Crystal	Space group	Theory	Theoretical Eg [eV]
yttrium nickel germanide YNi4Ge	Cmmm	PBEsol	0.00
magnesium mercury zinc telluride MgHg2ZnTe4	P-4m2	HISS	1.50